Computed values

Cl at the Σ3 [1-10] symmetric tilt grain boundary with (111) boundary plane in bcc W, interstitial, 5.75 solute atoms per nm² | PBEsol + Landauer transport (remark: the same calculation in r2SCAN missed its lab check on pure metals' clean boundaries; the functionals differ widely on the added resistance; may not be converged) | change in specific resistance relative to the clean grain boundary: 0.16 fΩ m² | area-specific resistance: 1.57 fΩ m² | mean electron reflection probability: 59.3 % | Landauer–Büttiker conductance per unit area: 0.3783 ×10¹⁵ S/m²
N at the Σ7 (321)[-111] symmetric tilt grain boundary in fcc Cu, interstitial, 1.05 solute atoms per nm² | PBEsol + Landauer transport (remark: the same calculation in r2SCAN missed its lab check on pure metals' clean boundaries; may not be converged) | change in specific resistance relative to the clean grain boundary: 0.152 fΩ m² | area-specific resistance: 0.307 fΩ m² | mean electron reflection probability: 26.0 % | Landauer–Büttiker conductance per unit area: 0.8476 ×10¹⁵ S/m²
Ta solute at the fcc Ir Σ7 (321)[-111] STGB, substituting for Ir, 3.62 solute atoms per nm² | PBEsol + SOC + Landauer transport (remark: the same calculation in r2SCAN missed its lab check on pure metals' clean boundaries; may not be converged) | change in specific resistance relative to the clean grain boundary: 0.121 fΩ m² | area-specific resistance: 0.864 fΩ m² | mean electron reflection probability: 62.3 % | Landauer–Büttiker conductance per unit area: 0.7209 ×10¹⁵ S/m²
S at the Σ11 (113)[1-10] symmetric tilt grain boundary in bcc Mo, interstitial, 1.01 solute atoms per nm² | PBEsol + Landauer transport (remark: the same calculation in r2SCAN missed its lab check on pure metals' clean boundaries; may not be converged) | change in specific resistance relative to the clean grain boundary: -0.010 fΩ m² | area-specific resistance: 0.806 fΩ m² | mean electron reflection probability: 50.4 % | Landauer–Büttiker conductance per unit area: 0.6252 ×10¹⁵ S/m²